First-principles data

According to r²SCAN, a neutral Ge-on-Ir antisite (GeIr) (site 1 of 3) in Sr2Ir4InGe3 in P-4m2, no. 115 (30-atom host supercell) has a mean outward shift of the defect site's first shell of neighbours of 0.073 Å and a largest shift of a host atom of 0.075 Å. According to r²SCAN, Ni substituting for Rh in Mn3RhN in P-4m2 (1 in 8) has a substitution energy of 0.79 eV. At the optPBE-vdW level, Ag2Cu3F8 in C2/m, no. 12 shows a largest spin moment on one atom of 0.696 μB. According to r²SCAN, the (010) surface of Sr2FeNbO6 in P21/c (8.3 Å film) (remark: not the ground state) has a magnetic moment of 0.50 μB per atom. According to GGA-PBEsol, a (1 0 0) slab of MgVGe in P4/nmm, no. 129 (3.8 Å slab) has a density of states within about 0.2 eV of the Fermi level of 1.190 states/eV per atom. At the r2SCAN+D4 level, SbSeCl in R-3m, no. 166 shows a hole mass (harmonic mean over directions) of 0.852 m_e. According to r²SCAN, a neutral Sn vacancy (VSn) (4-fold site) in Pd6AuSn12 in R-3, no. 148 (38-atom host supercell) has a density of states within about 0.4 eV of the Fermi level of 0.427 states/eV per atom. At the GGA-PBEsol level, In4SiGeS10 in P1 shows an electron effective mass of 0.28 electron masses. According to GGA-PBEsol, Cd substituting for Sc in Y2ScAg in P4/mmm (1 in 8) has a substitution energy of -0.64 eV. According to r²SCAN, SrRhZnIn in R3m (remark: doubtful: the average over energy may be far from the value at the Fermi level itself, and can even change the other way) has a density of states within about 0.4 eV of the Fermi level of 0.516 states/eV per atom. At the r²SCAN level, Mn2AgAuCu2Al2 in P-4m2, no. 115 (remark: doubtful) shows a density of states within about 0.4 eV of the Fermi level of 0.281 states/eV per atom and a spin polarisation near the Fermi level of -21.09 %. At the r²SCAN level, a substitutional Br impurity at the S site (BrS) (site 2 of 6) in Sc2S3 in P-1, no. 2 (on 1 of 24 sublattice sites) shows a lattice constant a of 6.411 Å, a lattice constant b of 6.404 Å, a lattice constant c of 12.30 Å, a mean distance from the doped site to its 4 nearest neighbours of 2.840 Å and a change in volume per atom of 0.456 %. At the r2SCAN+rVV10 level, a substitutional Au impurity at the Ir site (AuIr) in IrAg2CuAl4 in P3m1, no. 156 (on 1 of 4 sublattice sites) shows a substitution energy of 0.96 eV. At the r²SCAN level, Ge substituting for C in Ti4C2PSe in P-6m2 (1 in 8) shows a lattice constant a of 3.287 Å, a lattice constant c of 11.56 Å, a mean distance from the doped site to its 6 nearest neighbours of 2.405 Å and a change in volume per atom of 3.963 %. According to HISS, the (11-20) surface of CoCu6Al in R-3m (10.1 Å film) has a density of states within about 0.2 eV of the Fermi level of 0.274 states/eV per atom and a largest spin moment on one atom of 1.959 μB. At the rVV10 level, a nanosheet of V2CrS6 in C2/m, no. 12 (1L) shows a formation energy of -0.80 eV per atom. According to r2SCAN+SOC, La2Pd3AgGe4 in P-4m2 has a density of states within about 0.4 eV of the Fermi level of 0.457 states/eV per atom. At the r²SCAN level, W3Ta2MoAl2 in Pm shows a shear modulus (Hill average) of 128.9 GPa, a Young's modulus (Hill average) of 326.9 GPa, an energy of mixing from W3Mo3Al2 and W3Ta3Al2 in the Pmm2 structure of -31.46 meV/atom, a Poisson's ratio (Hill average) of 0.268, a longitudinal speed of sound in a polycrystal of 5.419 km/s and a transverse speed of sound in a polycrystal of 3.050 km/s. According to GGA-PBEsol, CuAg3Zn2Si2Te8 in C2 has a formation energy of -0.11 eV per atom. At the GGA-PBEsol level, Y2Rh5As2 in P4/mmm, no. 123 shows a density of states within about 0.4 eV of the Fermi level of 0.552 states/eV per atom. According to SCAN, TaNbN2 in P-3m1, no. 164 has a formation energy of -1.04 eV per atom. According to HSE, a neutral Se vacancy (VSe) (next to 2 Cd and 2 Zn) in Cd2HgZnSe4 in Amm2, no. 38 (32-atom supercell, elemental reference states) (remark: doubtful: it includes the strain energy of another functional's geometry) has a formation energy of 3.14 eV. According to MS-B86bl, the neutral O interstitial (O_i) in Y3Pt8Cu in P1, no. 1 (36-atom supercell, elemental reference states) (remark: doubtful: it includes the strain energy of another functional's geometry) has a formation energy of -1.15 eV. At the BLYP level, MgZrPtAg in F-43m, no. 216 (remark: doubtful: it includes the strain energy of another functional's geometry) shows a formation energy of -0.63 eV per atom. At the PBEsol+U level, Ba substituting for Cs (18-fold site) in Cs6Fe2O5 in Cm (1 in 12) (remark: doubtful) shows a net spin moment of the cell of 0.388 μB and a largest spin moment on one atom of 3.612 μB. At the WC level, a (1 0 0) slab of LaMnFeSi2 in I-4m2, no. 119 (7.9 Å slab) shows a density of states within about 0.2 eV of the Fermi level of 0.761 states/eV per atom, a spin polarisation near the Fermi level of -28.07 % and a largest spin moment on one atom of 2.939 μB. According to HSE, Co2Ni2GeSi3 in Pm has a density of states within about 0.4 eV of the Fermi level of 0.196 states/eV per atom. According to PET-OMat-S (machine-learned potential), a substitutional Cd impurity at the Ga site (CdGa) (site 3 of 7) in Ga7AlTe2Se6 in P3m1, no. 156 (on 1 of 28 sublattice sites) (remark: doubtful: it includes the strain energy of another functional's geometry) has a substitution energy of 0.82 eV. According to r²SCAN, Ag3Br2Cl3 in Cm, no. 8 has a volume of 25.6 Å³ per atom. According to GGA-PBEsol, Cr3Al4 in I4/mmm, no. 139 (remark: without LO-TO splitting) has a highest zone-center phonon of 402 cm⁻¹. According to GGA-PBEsol, a (1 0 0) slab of IrCoNi2Al4 in I4mm, no. 107 (6.0 Å slab) has a surface energy of 2.03 J/m². According to GGA-PBEsol, a (0 1 0) slab of Ca2CuGe2 in C2/m, no. 12 (8.6 Å slab) has a work function of 3.38 eV.